Computed values

Calculations on CsRbThPbS4 [P2/m] with MS0 yield an atomic volume of 31 Å³/atom.